Computed values

CdTe [Fm-3m], on the lattice of MnTe by DFT (PBE) -> mean magnitude of the group velocity on the Fermi surface 6.697 10⁵ m/s, Hill-averaged shear modulus GH 30.95 GPa, VRH-averaged elastic modulus E 84.80 GPa, C11 209.6 GPa, C12 58.21 GPa, C44 15.28 GPa; vs measured: unstrained CdTe (F-43m): shear modulus 14.2 GPa; unstrained CdTe (zincblende, F-43m): Young's modulus 37 GPa
YSn3 [Fm-3m], at the lattice parameters of YCd3 by rev-vdW-DF2 (remark: doubtful) -> mean magnitude of the group velocity on the Fermi surface 6.176 10⁵ m/s
TiWN2 [P-6m2], +1% biaxial strain in the (0001) plane by rev-vdW-DF2 -> mean magnitude of the group velocity on the Fermi surface 2.589 10⁵ m/s
TbN [Fm-3m], +1.6% uniaxial strain along [111] by WC -> mean magnitude of the group velocity on the Fermi surface 1.653 10⁵ m/s, max. atomic spin moment ms 6.255 Bohr magnetons; vs measured: unstrained TbN (rock salt, Fm-3m): ordered moment 7 μB (for Tb)
SnBiBr [P3m1] by DFT (PBEsol) -> mean magnitude of the group velocity on the Fermi surface 3.648 10⁵ m/s
WC-type VN [P-6m2] by WC -> mean magnitude of the group velocity on the Fermi surface 2.507 10⁵ m/s
ZrN [P63/mmc] by DFT (PBE) (remark: doubtful) -> mean magnitude of the group velocity on the Fermi surface 4.622 10⁵ m/s
In2SbP [P4mm] by PBE+D3(BJ) -> mean magnitude of the group velocity on the Fermi surface 5.012 10⁵ m/s
NiAl [P63/mmc] by DFT (PBE) (remark: doubtful) -> mean magnitude of the group velocity on the Fermi surface 5.688 10⁵ m/s
SnVGe2 [P-4m2] by DFT (PBEsol) (remark: doubtful) -> mean magnitude of the group velocity on the Fermi surface 2.331 10⁵ m/s
BiAlPAs [Pmm2], at 2 GPa by revTPSS -> mean magnitude of the group velocity on the Fermi surface 5.780 10⁵ m/s
AuIn [P4/mmm], +3% axial strain in the [001] direction by DFT (PBEsol) (remark: doubtful) -> mean magnitude of the group velocity on the Fermi surface 12.10 10⁵ m/s